Calculated properties

formula  system  functional  remark  result
hydroxylated α-cristobalite SiO2(101) (single silanols, 4.9 OH/nm²)  reaction Sn-O-H* + GaMe3 → Sn-O-GaMe2* + CH4 (next cycle's ligand exchange; following O-H* + SnCl4 → O-SnCl3* + HCl and then O-SnCl3* + H2O → O-SnCl2(OH)* + HCl and then O-SnCl2(OH)* + H2O → O-SnCl(OH)2* + HCl and then O-SnCl(OH)2* + H2O → O-Sn(OH)3* + HCl; the grafted Sn is bonded to one O and one OH of the surface), slab area 1.63 nm² per cell  HSE06-D3(BJ)//r2SCAN+rVV10  not checked against measurements; the starting surface has a lower form  adsorption energy before reaction (negative if bound) -0.94 eV; reaction energy (from the separated reactants to the separated products) -1.57 eV; reaction energy (from the separated reactants to the adsorbed products, before desorption) -1.77 eV; desorption energy of the gaseous product 0.20 eV
otherwise H-covered Ge(001)-2×1  reaction GeH3SiH3(g) → GeH2SiH3* + H* (dissociative adsorption) at the two atoms of one dimer (bare Ge and bare Ge), 2.56 nm² cell  HSE06-D3(BJ)//r2SCAN+rVV10  not checked against measurements  adsorption energy before reaction (negative if bound) -0.72 eV; reaction energy (from the separated reactants to the product) -2.18 eV
β-Si3N4(0001) slab capped with 6.0 OH/nm² and 6.0 NH/nm²  etch step (*N)2(*NH)SiF + HF(g) → (*N)(*NH)SiF2 + *NH (HF breaking the Si-N back bond (to *N), with a neighbouring group of the surface as the proton's relay), supercell cross-section 1.50 nm²  rev-vdW-DF2//r2SCAN+rVV10  not checked against measurements; the surface is metastable, as it has a lower form  adsorption energy before reaction (negative if bound) -0.58 eV; reaction energy (from the separated reactants to the product) 0.33 eV; reaction energy (from the separated reactants to the product, at the best site found) -0.14 eV
F-terminated Si(100)-(2×1), one F per dimer atom  etch step (*Si)GeF3 + F2(g) → *SiF + GeF4(g) (F2 breaking the last Ge-Si back bond; once the site has reacted with 2 F2; Ge in place of the reacting Si atom), 1.18 nm^2 surface supercell  RPBE//r2SCAN+rVV10  not checked against measurements  adsorption energy before reaction (negative if bound) 0.14 eV